compound	symmetry	method	result
Ca3WO6	R-3	r2SCAN	per-atom electron population of the occupied W(5d) states 3.0; centre of gravity of the occupied W 5d states with respect to the top of the valence band -3.78 eV; per-atom electron population of the occupied O(2p) states 5.1; centre of gravity of the occupied O 2p states with respect to the top of the valence band -1.69 eV
Hf-Ti-Mn compound HfTi3Mn8	P3m1	r2SCAN	per-atom electron population of the occupied Hf(5d) states 3.3; occupied Hf 5d band center relative to the Fermi level -1.98 eV; per-atom electron population of the occupied Ti(3d) states 2.9; occupied Ti 3d band center relative to the Fermi level -1.41 eV; per-atom electron population of the occupied Mn(3d) states 5.7; occupied Mn 3d band center relative to the Fermi level -2.72 eV
CoIrS4	P21/c	r2SCAN	per-atom electron population of the occupied Co(3d) states 7.7; occupied Co 3d band center relative to the Fermi level -2.26 eV; per-atom electron population of the occupied Ir(5d) states 7.6; occupied Ir 5d band center relative to the Fermi level -4.50 eV; per-atom electron population of the occupied S(3p) states 4.3; occupied S 3p band center relative to the Fermi level -5.88 eV
Zr-Sn compound Zr20Sn13	P2/m	r2SCAN	per-atom electron population of the occupied Zr(4d) states 3.1; occupied Zr 4d band center relative to the Fermi level -1.63 eV; per-atom electron population of the occupied Sn(5s) states 1.3; occupied Sn 5s band center relative to the Fermi level -7.85 eV; per-atom electron population of the occupied Sn(5p) states 3.0; occupied Sn 5p band center relative to the Fermi level -2.63 eV
thallium manganese uranium telluride Tl2MnUTe4	P2/m	r²SCAN+rVV10	per-atom electron population of the occupied U(5f) states 3.0; occupied U 5f band center relative to the Fermi level -1.06 eV; per-atom electron population of the occupied Te(5s) states 1.7; occupied Te 5s band center relative to the Fermi level -11.14 eV; per-atom electron population of the occupied Te(5p) states 4.4; occupied Te 5p band center relative to the Fermi level -2.66 eV
potassium chromium iodide K2CrI4	I4/mmm	r²SCAN+U+rVV10	per-atom electron population of the occupied K(3p) states 6.0; occupied K 3p band center relative to the Fermi level -14.63 eV; per-atom electron population of the occupied Cr(3d) states 4.8; occupied Cr 3d band center relative to the Fermi level -2.53 eV; per-atom electron population of the occupied I(5p) states 5.6; occupied I 5p band center relative to the Fermi level -2.88 eV
Cu2InF6	Pnnm	r²SCAN+U	per-atom electron population of the occupied F(2p) states 5.6; centre of gravity of the occupied F 2p states with respect to the top of the valence band -5.83 eV
V-Pt-Ga compound VPtGa	Cmmm	r2SCAN	per-atom electron population of the occupied V(3d) states 3.9; occupied V 3d band center relative to the Fermi level -1.64 eV; per-atom electron population of the occupied Pt(5d) states 8.9; occupied Pt 5d band center relative to the Fermi level -3.89 eV; per-atom electron population of the occupied Ga(4s) states 1.1; occupied Ga 4s band center relative to the Fermi level -7.54 eV
La3GaSn2	Pnma	r2SCAN	per-atom electron population of the occupied Ga(4p) states 2.1; occupied Ga 4p band center relative to the Fermi level -2.42 eV; per-atom electron population of the occupied Sn(5s) states 1.3; occupied Sn 5s band center relative to the Fermi level -7.19 eV; per-atom electron population of the occupied Sn(5p) states 2.8; occupied Sn 5p band center relative to the Fermi level -1.87 eV
iridium telluride IrTe2	C2	r²SCAN+rVV10	per-atom electron population of the occupied Ir(5d) states 8.1; occupied Ir 5d band center relative to the Fermi level -2.96 eV; per-atom electron population of the occupied Te(5s) states 1.9; occupied Te 5s band center relative to the Fermi level -11.72 eV; per-atom electron population of the occupied Te(5p) states 4.0; occupied Te 5p band center relative to the Fermi level -3.61 eV
silver mercury tin sulfide Ag2HgSnS4	I-42m	r²SCAN+rVV10	per-atom electron population of the occupied Ag(4d) states 9.8; centre of gravity of the occupied Ag 4d states with respect to the top of the valence band -3.16 eV; per-atom electron population of the occupied Hg(5d) states 10; centre of gravity of the occupied Hg 5d states with respect to the top of the valence band -6.81 eV; per-atom electron population of the occupied Sn(5s) states 1.2; centre of gravity of the occupied Sn 5s states with respect to the top of the valence band -8.95 eV
bismuth antimonide Bi7Sb5	Cm	r²SCAN+rVV10	per-atom electron population of the occupied Sb(5p) states 3.3; occupied Sb 5p band center relative to the Fermi level -2.74 eV
lanthanum manganese gallium oxide LaMn3Ga4O12	Im-3	r²SCAN+U	per-atom electron population of the occupied La(5d) states 1.1; centre of gravity of the occupied La 5d states with respect to the top of the valence band -2.65 eV; per-atom electron population of the occupied La(4f) states 0.2; centre of gravity of the occupied La 4f states with respect to the top of the valence band -1.60 eV; per-atom electron population of the occupied Mn(3d) states 4.9; centre of gravity of the occupied Mn 3d states with respect to the top of the valence band -2.93 eV
palladium copper silicide Pd4Cu5Si	P-1	r2SCAN	per-atom electron population of the occupied Pd(4d) states 9.4; occupied Pd 4d band center relative to the Fermi level -3.39 eV; per-atom electron population of the occupied Cu(3d) states 9.8; occupied Cu 3d band center relative to the Fermi level -2.63 eV; per-atom electron population of the occupied Si(3p) states 2.8; occupied Si 3p band center relative to the Fermi level -4.76 eV
cesium potassium magnesium iodide Cs3KMg2I8	P-3m1	r²SCAN+rVV10	per-atom electron population of the occupied Cs(5p) states 6.0; centre of gravity of the occupied Cs 5p states with respect to the top of the valence band -7.37 eV; per-atom electron population of the occupied K(3p) states 6.0; centre of gravity of the occupied K 3p states with respect to the top of the valence band -12.69 eV; per-atom electron population of the occupied I(5p) states 5.7; centre of gravity of the occupied I 5p states with respect to the top of the valence band -0.90 eV
lead iridium chloride PbIrCl6	P-1	r²SCAN+rVV10	per-atom electron population of the occupied Pb(6s) states 2.0; centre of gravity of the occupied Pb 6s states with respect to the top of the valence band -6.68 eV; per-atom electron population of the occupied Pb(6p) states 1.2; per-atom electron population of the occupied Ir(5d) states 7.1; centre of gravity of the occupied Ir 5d states with respect to the top of the valence band -3.19 eV; per-atom electron population of the occupied Cl(3p) states 5.3